Task: estimate the r²SCAN+rVV10 with HSE06 band edges result for Si on P's site in Ba3Sn2P4 (space group P21/c) (site 4e at 0.47 0.07 0.28) (remark: further charges may be stable).
Answer: zero-phonon transition energy for electron capture by the q = 0 defect 0.74 eV, Franck–Condon relaxation energy on electron trapping by the 0 charge state 0.15 eV, average vibrational quantum for electron capture by a centre of charge 0 25 meV, lower bound on the electron–phonon coupling strength (Huang–Rhys S) for electron capture at defect charge 0 6.1, classical barrier height Eb for radiationless electron capture at defect charge 0 0.55 eV and free-to-bound emission peak (radiative electron capture, initial q = 0) 0.58 eV

Q: What does r²SCAN+U give for the (100) cubic ScCrF₆ surface (space group No. 225) (outermost layer F, subsurface ScCrF₄)?
A: The sphere-integrated magnetic moment of the topmost chromium atoms is 2.32 Bohr magnetons.

Q: What does r2SCAN meta-GGA give for the (10-12) surface of HoCuSi (space group P63/mmc) (ending in CuSi over 2 Ho)?
A: The outward shift δz of outer Si atoms with respect to mid-slab is -0.33 Å and the outward shift δz of outer Cu atoms with respect to mid-slab is -0.79 Å.

Q: What does r2SCAN meta-GGA give for the (201) surface of brannerite-type ZnV2O6 (space group C2/m) (ending in O over O, from the bulk band edges)?
A: The ionization potential is 8.7 eV.

Task: estimate the r2SCAN meta-GGA result for the (010) surface of CaNiIn4 (space group Cmcm) (ending in half a plane of In over In).
Answer: isotropic surface stress f (tensile positive) 0.7 N/m

Q: What does r2SCAN meta-GGA give for the (011̄) triclinic VRu₂Ir surface (space group No. 1) (outermost layer VRu, subsurface 2 Ru and, on the other side, outermost layer VIr, subsurface RuIr)?
A: The average surface energy is 2.96 J m-2 and the isotropic part of the mean tensile surface stress is 2.6 N/m.

Q: What does r²SCAN+U give for the interchange of one O atom and one Se atom in monoclinic VO(SeO₃) (space group No. 14) (charge: 0) (remark: ends as another defect, in which an exchanged atom lies far from the site that it was given)?
A: The antisite pair formation energy (nearby sites) is 4.90 eV.

Q: What does DD-RSH-CAM give for interstitial H in BaCaTe4 (space group P4/nbm)?
A: The transition level ε(+1/-1) measured from the VBM is 0.26 eV and the transition level ε(+1/-1) measured down from the CBM is 0.71 eV.

Task: estimate the r2SCAN meta-GGA result for the v_S⁰ defect in niningerite (MgS) (S-rich).
Answer: formation enthalpy 4.8 eV

Task: estimate the r2SCAN meta-GGA result for the (0001) trigonal FeCo₃Ga₂ surface (space group No. 164) (outermost layer a half layer of Co, subsurface Ga, Co and Ga).
Answer: WF 4.4 eV

Task: estimate the r2SCAN meta-GGA result for the v_Ni⁰ defect in tetragonal SrNiRhSn₂ (space group No. 129) (Ni-rich).
Answer: formation enthalpy 0.6 eV

Q: What does r²SCAN+rVV10 give for the (101̄1) rhombohedral SnGeTe₂ surface (space group No. 166) (outermost layer a half layer of Ge, subsurface Te, from the bulk band edges)?
A: The EA is 4.1 eV.

Task: estimate the r²SCAN with HSE06 band edges result for the O_N defect in tetragonal CuPN₂ (space group No. 122) (in equilibrium with the phases into which the crystal would decompose).
Answer: midgap formation energy 1.93 eV

Task: estimate the r2SCAN meta-GGA result for the (201̄) monoclinic Ca₂WO₅ surface (space group No. 5) (outermost layer Ca, subsurface O).
Answer: E_surf 0.8 J m-2

Task: estimate the r²SCAN with HSE06 band edges result for the N_O defect in orthorhombic ZnSO₄ (space group No. 62) (site 4c at 0.35 0.25 0.45) (remark: By its imaginary polar vibration the perfect crystal would distort at 0 K, and these numbers are for the undistorted form).
Answer: zero-phonon transition energy for electron capture by the q = 0 defect 3.95 eV, Franck–Condon relaxation energy on electron trapping by the 0 charge state 1.85 eV, average vibrational quantum for electron capture by a centre of charge 0 78 meV, classical barrier height Eb for radiationless electron capture at defect charge 0 0.59 eV, free-to-bound emission peak (radiative electron capture, initial q = 0) 2.10 eV and PL FWHM (300 K, electron capture, initial charge 0) 0.94 eV

Q: What does r²SCAN with HSE06 band edges give for Pr on In's site in corundum-type In2O3 (space group R-3c) (remark: 4f levels left out)?
A: The transition level ε(+1/0) measured from the VBM is 0.52 eV and the donor ionization energy (+1/0) is 2.22 eV.

Q: What does r²SCAN+rVV10 give for trigonal Sn₂TeS₆ (space group No. 162)?
A: The exfoliation energy is 16.1 meV/Å^2, the exfoliation energy E_exf is 64 meV per atom and the IE (monolayer) is 6.35 eV.

Q: What does r2SCAN meta-GGA give for the (100) surface of Cr2IrB2 (space group Pnnm) (ending in Cr over IrB2)?
A: The outward shift δz of outer Cr atoms with respect to mid-slab is 0.02 Å.

Task: estimate the r²SCAN with HSE06 band edges result for the v_O defect in orthorhombic Mg₃ZnO₄ (space group No. 47) (site 2s at 0.5 0 0.24) (remark: further charges may be stable).
Answer: PL FWHM (300 K, electron capture, initial charge +2) 0.66 eV

Task: estimate the HSE06 hybrid DFT result for a C_P-v_In pair in InP (remark: C_P–v_In(+3) can rearrange into a lower defect; C_P–v_In can rearrange into a lower defect; shallow levels aren't counted).
Answer: highest thermodynamically stable charge state 3 e

Task: estimate the HSE06 hybrid DFT result for the Li_Sr defect in rhombohedral Sr₇Zr(BO₃)₆ (space group No. 148) (site 18f at 0.04 0.46 0.32) (remark: further charges may be stable).
Answer: acceptor ionization energy (0/-1) 0.96 eV and transition level ε(0/-1) measured down from the CBM 4.91 eV

Q: What does r²SCAN+rVV10 with HSE06 band edges give for the v_H defect in monoclinic C₉H₇NO₄Zn (space group No. 15) (site 8f at 0.23 0.17 0.12)?
A: The 0–0 transition energy for hole capture starting from charge state 0 is 2.35 eV, the relaxation energy for hole capture in charge state 0 is 1.93 eV, the average phonon energy ⟨ħω⟩ for hole trapping at a defect of charge 0 is 28 meV, the lower limit on the Huang–Rhys factor for hole capture by a center of charge 0 is 69.5 and the classical energy barrier for hole capture by multiphonon emission at charge 0 is 0.02 eV.

Measurements on WO3 (P21/c) find an electron affinity of 6.4 eV.
Task: estimate the r2SCAN meta-GGA result for the (100) tetragonal WO₃ surface (space group No. 113) (outermost layer a half layer of O, subsurface a half layer of O and W, from the bulk band edges).
Answer: EA 6.2 eV

Task: estimate the r²SCAN+rVV10 with HSE06 band edges result for the O_Cl defect in matlockite-type BiOCl.
Answer: acceptor ionization energy (0/-1) 1.06 eV and transition level ε(0/-1) measured down from the CBM 2.52 eV